compound	symmetry	case	method	remark	configurational energy (P-3m1 ordering taken as zero) [meV atom⁻¹]
FeMn	P-6m2	P-6m2 order with 56% unlike pairs	HISS	doubtful: it includes the strain energy of another functional's geometry	68.33
S8Si3Zr	C2/m	-	HSE06+D3(BJ)	doubtful: it includes the strain energy of another functional's geometry	0.742